Calculations on AsBrF8O (space group Pna21, No. 33) with r2SCAN+rVV10 yield an atomic volume of 13.9 A^3/atom. With r2SCAN+rVV10, we obtain for the (11-20) surface of Mo2SeS3 (space group P3m1) a surface energy per unit area of 2.04 J m⁻². Calculations on Fe5B2 (iron boride) (space group Cmmm, No. 65) with PBEsol+DMFT at 600 K with a fixed double counting, paramagnetic yield a band gap of the paramagnetic state from DMFT of 0.0 eV, a highest DMFT-calculated instantaneous local moment along the quantization axis of 2.47 μ_B and a largest long-lived local moment along one axis in paramagnetic DMFT of 2.01 μ_B. Calculations on the (110) surface of Sc4NiAu3 (space group P4/mmm) (no spin) with r2SCAN yield a surface energy per unit area of 1.22 J m⁻². With r2SCAN+U, we obtain for Fe3(SO4)4·2H2O (space group P21/c, No. 14) a magnetic moment of 0.00 Bohr magnetons per atom. With r2SCAN, we obtain for the (100) surface of intermetallic CaCuBi (space group F-43m, No. 216) a surface energy per unit area of 0.73 J m⁻². With r2SCAN, we obtain for CdSiAsP (space group I212121) an ε_elec from r2SCAN of 10.41. Calculations on the (11-22) surface of SrGeTeO6 (space group P312) with r2SCAN yield a surface energy per unit area of 1.03 J m⁻². With diffusion Monte Carlo on cohesion (with LDA's fixed nodes, against r2SCAN), we obtain for Al2CS (space group I-42d, No. 122) a ΔE_coh (DMC − DFT) of -0.01 eV/atom. Calculations on intermetallic Mn4Co5Ga (space group P4/mmm, No. 123) with r2SCAN yield a largest atom-resolved magnetic moment of 3.15 μ_B, a volume magnetization μ_0M of 0.00 T, an abs(P(E_F)) of 0.00 % and an energy advantage of parallel spin alignment over the best alternative arrangement of -6.1 meV per magnetic atom. Calculations on Li2Mg3Cl8 (lithium magnesium chloride) (space group C2/m, No. 12) with the RPA on the volume (on r2SCAN's orbitals) yield a V_0 (RPA) of 20.70 A^3/atom. With GW (G0W0@r2SCAN), we obtain for α-Al2O3 a calculated energy band gap of 9.70 eV. In the lab, Al2O3 (R-3c) shows a band gap of 8.8 eV (α (sapphire)).